Crystal  Symmetry  System  Functional  Result
4H-carborundum  -  scandium-scandium pair (Sc_Si–Sc_Si), 4H polytype, charge -1, spin 1/2, on the quasi-cubic site of Si and the quasi-cubic site of Si, about C1 symmetry, nucleus: C with 2 Si at 1.81 to 1.82 Å and 2 Sc at 2.09 to 2.12 Å, with the most spin  HSE  A_iso(¹³C) 40.1 MHz; anisotropic ¹³C HFC A_aniso (A∥ = A_iso + 2A_aniso) 54.1 MHz; Voronoi spin population of the atom 0.588 electrons; N_s↑ − N_s↓ in the atom's PAW sphere 0.016 electrons; p-orbital spin population in the atom's PAW sphere 0.309 electrons
carbon  Fd-3m, cubic  vacancy-silicon pair (V_C–Si_C), charge +1, spin 1/2, about C2h symmetry, nucleus: C with 4 C at 1.52 to 1.55 Å, 1.52 Å from the atom with the most spin, mean of 4 alike  DD-PBE0 on HSE06 geometries  A_iso(¹³C) -4.31 MHz; anisotropic ¹³C HFC A_aniso (A∥ = A_iso + 2A_aniso) 2.11 MHz; Voronoi spin population of the atom 0.009 electrons